Task: estimate the DFT (r2SCAN) result for the (0001) face of V3Zn3Al [P6_3/m] (10.9 Å film).
Answer: work function 4.5 eV

Task: estimate the DFT (r2SCAN) result for Pb substituting for Ge (site 2 of 4) in La2NiCuGe4 [C2] (1 in 16).
Answer: electronic density of states near the Fermi level (within about 0.4 eV) 0.338 states/eV per atom

Task: estimate the PBEsol+D3(BJ) result for a K_Ba center (8-fold site) in Ba3Sn2O7 [P2/m] (1 in 6).
Answer: calculated widest DOS gap near the Fermi level EF 1.781 eV and calculated energy of the lowest unoccupied state relative to the highest occupied state 0.000 eV

Q: What does hybrid DFT (HSE06) give for a Mo_Te× center in Mo2S3Te [Pmc2_1] (24-atom cell, from the pure elements) (remark: doubtful: it includes the strain energy of another functional's geometry)?
A: The energy of formation is 3.8 eV.

Q: What does DFT (r2SCAN) give for the (101) surface of SrRu2Ge2 [I4/mmm] (11.9 Å film)?
A: The electronic density of states near the Fermi level (within about 0.2 eV) is 0.500 states/eV per atom.

Task: estimate the SOGGA result for a W_Ta center in Na2LiTaS4 [P-42m] (1 in 4).
Answer: M_tot per cell 1.001 Bohr magnetons and largest atomic spin magnetic moment 0.589 Bohr magnetons

Task: estimate the DFT-PBEsol result for Mn3FeCoGe3 [P6_322].
Answer: electronic density of states near the Fermi level (within about 0.4 eV) 0.911 states/eV per atom, spin polarization near EF -47.36 %, largest atomic spin magnetic moment 2.838 Bohr magnetons and ΔH_mix relative to Mn3Fe2Ge3 (P63/mcm) and Mn3Co2Ge3 (P63/mcm) 17.19 meV atom⁻¹

Task: estimate the DFT (r2SCAN) result for MnCo3Fe6Ni6 [I4mm].
Answer: average volume per atom 11 Å3/atom